crystal & symmetry & functional & remark & formation energy [eV per atom] \\
\hline
TiRu3RhAl3 & Amm2 & hybrid DFT (HSE06) & doubtful: it includes the strain energy of another functional's geometry & -1.06 \\
Ti6SnPb & Amm2 & DFT (LDA) & doubtful: it includes the strain energy of another functional's geometry & -0.24 \\
ordered WNbGe0.5Si3.5 & P4mm, tetragonal & MACE-MPA-0 (machine-learned potential) & - & -0.37 \\
ordered Mg0.4Hg0.4Zn0.2S & Cm, monoclinic & DFT (PBEsol) & - & -0.80 \\
Sr3OS2 & P-3m1, trigonal & DFT (LDA) & - & -2.49 \\
V2Mo & Fd-3m, cubic & RPA@r2SCAN & - & 0.02 \\
TaCsOCl4 & C2, monoclinic & DFT (LDA) & doubtful: it includes the strain energy of another functional's geometry & -2.09 \\
ordered Ba0.25Sr0.75Te & P4/mmm, tetragonal & rev-vdW-DF2 & - & -1.79 \\
ordered Sc0.4In0.4Al0.2N & R-3m, rhombohedral & optB88-vdW & - & -1.24 \\
ZrIn6 & Fm-3m & rSCAN & doubtful: it includes the strain energy of another functional's geometry & -0.17 \\
YRuAl2 & Cmcm & DFT (r2SCAN) & - & -0.63 \\
Zr5Al & Cmmm & DFT (r2SCAN) & - & -0.18 \\
BiInS3 & Pnma, orthorhombic & AM05 & doubtful: it includes the strain energy of another functional's geometry & -0.42 \\
AlCuPtRh & Pmmm, orthorhombic & DFT (r2SCAN) & - & -0.66 \\
ordered Sr0.5Ca0.5AgGa & P-3m1, trigonal & r2SCAN+SOC & - & -0.39 \\
Sn4PbMgSe6 & P2/m, monoclinic & AM05 & doubtful: it includes the strain energy of another functional's geometry & -0.55 \\